Computed values

## gaseous Hf(OMe)3(SH)
PBE0-D3(BJ) results
distance from the central Hf to the ligand O atom: 1.902 Å
distance from the central Hf to the ligand S atom: 2.470 Å
IAO net atomic charge on the central hafnium atom: 1.47 e
net Bader charge on the Hf center: 2.58 e

## individual Cu ad-atom on Cu(100) whose topmost layer has one in four atoms replaced by W
RPBE results
remark: not checked against measurements; the search for paths was incomplete; a lower route may have been missed; a lower site may have been missed; the added element's arrangement is assumed
lowest-barrier direction's hop activation energy: 0.483 eV
barrier for replacement of a surface-layer atom by the adatom (exchange process): 0.079 eV

## rock-salt ScP
rev-vdW-DF2 results
highest phonon wavenumber, LO-TO splitting not included: 335 cm^-1
ZPE: 0.046 eV/atom
vibrational contribution to the molar entropy at 298 K, per mole of formula units: 47.0 J/(mol K)

## amorphous In-Ga-Zn oxide (In:Ga:Zn = 2:1:1), Ga atom (with a share of the trapped electrons; neighbours O at 1.84, 1.89 and 1.95 Å; nearest metal Zn at 2.37 Å; 2.61 Å from the defect) at an O vacancy holding one H (charge -1; as H on metal; the missing O was bonded to 3 In and 1 Ga; nearest metals In at 1.8 Å, In at 2.4 Å, Ga at 2.6 Å, In at 3.5 Å and In at 3.6 Å)
HSE06 on r2SCAN geometries results
remark: such values missed their lab check; a learned potential made the glass; it may ionize in a larger cell; metals trap two of the electrons, and in HSE06 such forms are almost never as stable as charge +1; includes a lasting rearrangement of the glass
quadrupole interaction constant C_Q of the ⁷¹Ga nucleus: -23.9 MHz
EFG asymmetry parameter η: 0.42

## dried amorphous SiO₂ surface exposing strained Si sites (free OH density 1.4 nm⁻²), reaction Ge2H6 → GeH2(GeH3)* + H* (opening one of the surface's Si-O bonds), at a gas pressure of 10 Pa, in a 1.45 nm² simulation cell
transition-state theory on ωB97M-V//r2SCAN+rVV10 results
remark: r2SCAN+rVV10 missed its lab check on sticking probabilities; one patch of a glass that a learned potential made; the slab has a lower form
activation energy of the reaction from the adsorbed state, from the local Arrhenius slope at 250 °C: 0.68 eV
log10(k/s⁻¹) from the adsorbed state at 250 °C: 4.6
log10 of the back-reaction rate constant in s⁻¹ at 250 °C: 0.9
log10 of the site-normalised forward rate (s⁻¹) at 250 °C, reverse step neglected: -2.5

## gaseous SnMe3(dmae), name: (2-dimethylaminoethoxo)trimethyltin
PBE0-D3(BJ)//ωB97X-D3(BJ) results
remark: not checked against measurements; the ion is at best metastable
VDE of the anion: 1.39 eV

## reaction RhCl(CO)2(g) + Al(CH3)3(g) → Rh(s) + Al(CH3)2Cl(g) + 2 CO(g) + CH3(g)
rev-vdW-DF2 results
remark: this method missed its lab check, putting depositions too far uphill
ΔE_el for the reaction: 1.06 eV
Gibbs reaction energy at 200 °C, all gases at 1 bar each: -0.32 eV
Gibbs reaction energy at 300 °C, all gases at 1 bar each: -0.58 eV
Gibbs reaction energy at 400 °C, all gases at 1 bar each: -0.83 eV

## Cl atom transfer from adsorbed WOCl₄ to the Si-terminated (112) surface of tetragonal WSi₂, leaving WOCl₃*
harmonic transition-state theory on rev-vdW-DF2 results
remark: this method missed its lab check on barriers; the surface itself rearranges; the barrier may be too low, as DFT didn't follow the whole path; the saddle is mainly another motion than the bond's breaking
log10 of the reverse reaction rate per site in s⁻¹ at unit coverages and 300 °C: -0.9

## surface reaction CHCHCCH(ads) + O(ads) → CHCCHC(ads) + OH(ads) on Ru(10-15)
harmonic transition-state theory on rev-vdW-DF2 results
remark: this method missed its lab check on barriers
log10 of the forward rate constant in s⁻¹ at 200 °C, per site at unit coverages: 0.1
log10 of the forward rate constant in s⁻¹ at 300 °C, per site at unit coverages: 2.4
log10 of the forward rate constant in s⁻¹ at 400 °C, per site at unit coverages: 4.0
log10 of the reverse reaction rate per site in s⁻¹ at unit coverages and 300 °C: 3.9

## NiSi₂ (space group Fm-3m), unsupported Ø 1.66 nm nanowire with [100] axial orientation, made, 90 atoms/cell, cell formula Ni₃₀Si₆₀
r2SCAN results
density of states at the Fermi level: 0.308 states/(eV atom)

## gas-phase reaction As(OMe)3 → As(OMe)2 + OMe
PBE0-D3(BJ) results
length of the As-O bond to the dissociating ligand before dissociation: 1.790 Å
total bond order to the leaving ligand (Wiberg-Mayer analysis): 0.78
relaxed force constant of the dissociating bond: 328 N/m
q_Bader(LG), reactant (LG = leaving group): -0.61 e
electronic bond dissociation energy without fragment relaxation: 329 kJ mol⁻¹

## amorphous HfO2 with 6.7 OH per nm², reaction O-H* + AlMe3 → O-AlMe2* + CH4 (AlMe3 = trimethylaluminium), 1.19 nm² cell
optB88-vdW//r2SCAN+rVV10 results
remark: not checked against measurements; one patch of a glass that a learned potential made
reaction energy to the adsorbed products, relative to the separated reactants: -3.32 eV
net reaction energy with reactants and products at infinite separation: -3.06 eV
product desorption energy: 0.26 eV

## amorphous phase of In-Ga-Zn-O with 2:1:2 cation stoichiometry, O atom (neighbours Ga at 1.91 Å (which has 3 O), Ga at 1.92 Å (4 O), Zn at 2.05 Å (6 O), Zn at 2.06 Å (4 O); 3.07 Å from the defect) at an O vacancy holding one H (charge 0; as H on metal; the missing O was bonded to 3 In and 1 Ga; nearest metals Ga at 1.8 Å, In at 2.4 Å, In at 2.5 Å, In at 2.6 Å and Ga at 3.4 Å)
HSE06 on r2SCAN geometries results
remark: a learned potential made the glass; it may ionize in a larger cell; this form is never the stable one in HSE06
s-projected atomic spin population (PAW sphere): 0.006 electrons
p-projected spin density integrated over the atomic PAW sphere: 0.044 electrons

## the gas-phase ligand exchange Co(CH2CHCH2)(CO)3 + BH3 → CoH(CO)3 + BH2CH2CHCH2
ωB97X-D3(BJ) results
molar reaction entropy Δ_rS at T = 298 K and p = 1 bar: 47.7 J/(mol K)
ZPE contribution to the enthalpy of reaction: 0.9 kJ mol⁻¹

## Al(CH3CH(CH2)CH3)2(N(CH3)2) adsorbed on Al-terminated Al3Ti(110)
RPBE//rev-vdW-DF2 results
remark: the same calculation in rev-vdW-DF2 missed its lab check
E_ad (negative = bound): -0.22 eV
formation energy w.r.t. Al(s) + CH₄(g) + NH₃(g) + H₂(g): 8.27 eV

## SiH₄/β-Si₃N₄(0001) (clean surface), non-dissociative adsorption, θ = 0.67 nm⁻²
rev-vdW-DF2//r2SCAN+rVV10 results
remark: not checked against measurements; the surface is metastable, as it has a lower form; at best metastable, as a reacted form is lower in r2SCAN+rVV10
energy of adsorption, negative when adsorption is favorable: -0.90 eV

## gas-phase reaction TaCl4(OtBu) → TaCl4 + OtBu
a collision-limit estimate on ωB97M-V//PBE0-D3(BJ) results
remark: not checked against measurements
log10(k∞,max/s⁻¹) at 200 °C: -24.2
log10(k∞,max/s⁻¹) at 300 °C: -16.5
log10(k∞,max/s⁻¹) at 400 °C: -11.2

## gaseous CH3CH(CH3)CH2CH(CH3)CH3
PBE0-D3(BJ) results
molecular dipole: 0.12 D
highest occupied molecular orbital energy: -8.55 eV
calculated HOMO-LUMO gap: 8.39 eV
zero-point energy: 569.2 kJ mol⁻¹
standard entropy S° at 298 K: 384 J/(mol K)

## the third transition state in the aqueous cleavage of the Ge-O bond of Ge(OH)3-OGe(OH)3 (a cluster model of GeO2) by H2SO4, 3 further explicit waters, etchant at 1 mol/L, its parts already together, associative path; at this point: H transfer
ωB97M-V/SMD//B3LYP-D4 results
WBI(Ge–O_leaving): 0.42
IAO net charge q(Ge) of the central atom: 1.75 e
IAO atomic charge on the departing O atom: -0.80 e

## gallium zinc oxide (amorphous, 1 Ga per 1 Zn), O atom (bonded to 2 Ga and 2 Zn; 2.74 Å from the defect) at interstitial H (charge -1; as H on metal; nearest metals Zn at 1.7 Å, Zn at 1.8 Å, Ga at 2.5 Å, Zn at 3.1 Å and Ga at 3.3 Å)
HSE06 on r2SCAN geometries results
remark: such values missed their lab check; a learned potential made the glass; usually not the lowest form at this charge; the sign means little, as η is near 1
¹⁷O quadrupole coupling constant (C_Q): 3.80 MHz

## clean Co(0001), ordered monolayer of the sulfonic acid C4H10O3S (R-SO3H → RSO3* + ½ H2, R = butyl), Γ = 3.81 molecules nm⁻², 1/cell
rev-vdW-DF2 results
remark: not checked against measurements; uncertain by about 0.2 μB
coating-induced spin moment change of the ferromagnetic slab: 0.1 μB per molecule

## an isolated pair of neutral As and W atoms, lowest electronic state found, head-on collision, by centre-of-mass energy
scalar-relativistic ωB97M-V results
remark: not checked against measurements; lacks spin-orbit coupling, which matters here
classical turning point at 1 eV: 1.804 Å
classical turning point at 3 eV: 1.738 Å
classical turning point at 10 eV: 1.600 Å
classical turning point at 30 eV: 1.403 Å
classical turning point at 100 eV: 1.138 Å

## reaction star-C4* → CCC* + C* on Al/Ni-terminated NiAl(110), star-C4: three bare carbon atoms around a fourth
RPBE//rev-vdW-DF2 results
forward barrier E_a,fwd, referenced to the adsorbed reactant: 0.84 eV

## a shorted capacitor of tetragonal (P4mm) PbTiO3 (001) between Co-ended CoAl(001) electrodes, 17 cation planes thick, ending in PbO, CsCl-type CoAl strained to fit the film, abrupt single-domain model
PBEsol with a finer k-mesh on r2SCAN+rVV10 geometries results
remark: the same calculation in HSE06 missed its lab check; sensitive to spin; carriers spilled into the film in r2SCAN+rVV10, so barriers and fields reflect a pinned band edge, not the interface
n-type SBH (polarization away from the interface): 0.55 eV
electron Schottky barrier height with polarization pointing toward the interface: -0.11 eV
hole barrier Φ_h at the interface with negative bound polarization charge: 1.13 eV
hole SBH at the interface on the head side of the polarization vector: 1.79 eV